Simulation summary

RPBE on r2SCAN geometries gives Ti diffusing by the vacancy mechanism in Nb2N in P-31m (on Nb's site, paired with a vacancy of Nb, rich limits set by the pure elements or spontaneous vacancies, ignoring other compounds) (remark: the same calculation in r2SCAN missed its lab check; diffusion in real samples may be far faster) an activation energy of diffusion with equilibrium vacancies, Nb-rich of 5.66 eV and an activation energy of diffusion with equilibrium vacancies, N-rich of 4.44 eV.